{"compound": "aqueous reaction Si(NHSiH3)2F-NHSiH3 + HF + H3PO4 (Si–N cleavage, silicon nitride cluster model)", "system": "3 extra explicit H2O, [preassociated etchant] = 1 M, associative mechanism", "method": "r2SCAN-D4/SMD//B3LYP-D4", "remark": "this method missed its lab check", "Gibbs energy of the fourth intermediate relative to the separated reactants (adduct, 25 °C) [kJ/mol]": -5.8, "Gibbs energy of the fifth intermediate relative to the separated reactants (adduct, 25 °C) [kJ/mol]": -53.2}
{"compound": "aqueous SiF3-NHCH3 + H3PO4 reaction (Si–N cleavage, SiCN cluster model)", "system": "1 M etchant, 3 more waters treated explicitly, associative channel", "method": "ωB97M-V/C-PCM//B3LYP-D4", "remark": "this method missed its lab check", "Gibbs energy of the fourth intermediate relative to the separated reactants (adduct, 25 °C) [kJ/mol]": -60.9, "Gibbs energy of the fifth transition state relative to the separated reactants (Si-N breaks, 25 °C) [kJ/mol]": 1.3, "Gibbs energy of the product complex relative to the separated reactants (25 °C) [kJ/mol]": -94.7}
{"compound": "aqueous HF/H3O⁺ cleavage of the B-N bond of the B(NH2)2-NHB(NH2)2 cluster, a model of boron nitride", "system": "3 extra explicit H2O, [preassociated etchant] = 1 M, associative mechanism", "method": "r2SCAN-D4/SMD//B3LYP-D4", "remark": "this method missed its lab check", "Gibbs energy of the fourth intermediate relative to the separated reactants (adduct, 25 °C) [kJ/mol]": -79.6, "Gibbs energy of the fifth transition state relative to the separated reactants (B-N breaks, 25 °C) [kJ/mol]": -27.5, "Gibbs energy of the product complex relative to the separated reactants (25 °C) [kJ/mol]": -137.6}